Computed values

Crystal, Symmetry, Functional, Result
tetragonal LaMnAgSi2, I-4m2, DFT-r2SCAN, average QTAIM atomic volume of La 21.8 Å³; average QTAIM atomic volume of Mn 14.2 Å³; average QTAIM atomic volume of Ag 19.9 Å³; average QTAIM atomic volume of Si 20.3 Å³
rhombohedral MgFeO3, R-3, r2SCAN+U, per-atom electron population of the occupied Fe(3d) states 5.6; centre of gravity of the occupied Fe 3d states with respect to the top of the valence band -5.72 eV; per-atom electron population of the occupied O(2p) states 5.1; centre of gravity of the occupied O 2p states with respect to the top of the valence band -2.84 eV
orthorhombic NiCuZn2, Pmmn, DFT-r2SCAN, small-sphere absorption in water over the 400–700 nm range 20 μm²/μm³; small-sphere absorption in water over the 700–1350 nm range 4.5 μm²/μm³
Pb2Cu2Br7, C2/m, r2SCAN+rVV10, electron effective mass m_n* (density of states) 7.9 m0; effective DOS N_c (T = 300 K) 5.5e+20 per cm³; energy separation to the next conduction band of the same spin 2.26 eV; hole mass 4.9 m0; hole density-of-states effective mass 4.8 m0; effective valence band density of states (300 K) 2.6e+20 per cm³
cubic BaCaHfSnO6, F-43m, DFT-r2SCAN, per-atom electron population of the occupied Sn(5p) states 0.9; centre of gravity of the occupied Sn 5p states with respect to the top of the valence band -3.84 eV; per-atom electron population of the occupied O(2p) states 5.1; centre of gravity of the occupied O 2p states with respect to the top of the valence band -1.85 eV
Li4ZnMnO6, C2, r2SCAN+U, "m*_h,b 1.4 m0; valence-band hole effective mass at an angle of 4° to a 1.6 m0; m_h at 4° to the (001) plane normal 15 m0"
RbGa2Bi2, I4/mmm, r2SCAN+rVV10, resistivity–mean free path product along the worst axis 810 ×10⁻¹⁶ Ω m²
orthorhombic Ba2ScInS5, Cmc2_1, r2SCAN+rVV10, "m*_h,b 1.1 m0; hole effective mass along the c axis 2.5 m0; effective hole mass parallel to a 3.7 m0"
orthorhombic Sc6Pd5Zn, Cmmm, DFT-r2SCAN, per-atom electron population of the occupied Sc(3d) states 1.8; centre of gravity of the occupied Sc 3d states with respect to the Fermi energy -2.27 eV; per-atom electron population of the occupied Pd(4d) states 9.3; centre of gravity of the occupied Pd 4d states with respect to the Fermi energy -3.69 eV; per-atom electron population of the occupied Zn(3d) states 9.9; centre of gravity of the occupied Zn 3d states with respect to the Fermi energy -7.45 eV
Sc4Cu2AuAl, R-3m, DFT-r2SCAN, average QTAIM atomic volume of Sc 11.7 Å³; average QTAIM atomic volume of Cu 22.2 Å³; average QTAIM atomic volume of Au 31.0 Å³; average QTAIM atomic volume of Al 24.3 Å³
monoclinic KPb2NpCl8, P2/m, r2SCAN+rVV10 shifted to the HSE06 gap, 589 nm refractive index for polarization 19° off the c-axis 1.84; n_b(589 nm) 1.90; principal refractive index at 589 nm (19° from a) 1.92
Pd12Ag3Au, P4/mmm, DFT-r2SCAN, magnetization 0.12 T; spin polarization at the Fermi level -23 %
triclinic C18H26Lu2N2O20, P-1, r2SCAN+rVV10, pressure derivative of the band gap -71.1 meV/GPa; calculated volume deformation potential of the band gap a_V 0.86 eV; calculated hydrostatic deformation potential of the lowest direct gap (dE/d ln V) 0.76 eV; bulk modulus B 12.1 GPa
monoclinic K2CaAs2O7, P2_1/c, DFT-r2SCAN, "hole effective mass at 5° from the normal to the bc plane 7.8 m0; m*_h,b 8.9 m0; hole effective mass at 5° from the c axis 23 m0"
cubic GaBi (gallium bismuthide), Fm-3m, r2SCAN+rVV10, imaginary dielectric function ε_2 (interband only) at 3 eV 4.3; imaginary dielectric function ε_2 (interband only) at 5 eV 1.3
rhombohedral Na2MnInCl6, R3, r2SCAN+U+rVV10, volume per atom 24.2 Å^3/atom